SOGGA predicts that AgCuCdGeS₄ [I4̄, no. 82] has a hole mass (harmonic mean over directions) of 0.227 m_e. r²SCAN predicts that AlPSSe3 [P1] (remark: doubtful) has a hole mass (harmonic mean over directions) of 0.879 m_e. GGA-PBEsol predicts that CaBePH [P3m1, no. 156] has a hole mass (harmonic mean over directions) of 0.356 m_e, a shear modulus (Hill average) of 62.43 GPa, a Young's modulus (Hill average) of 146.4 GPa, an elastic constant C11 of 193.2 GPa and an elastic constant C12 of 45.02 GPa. r²SCAN predicts that LiLaPtSn [F-43m] has a hole mass (harmonic mean over directions) of 0.223 m_e.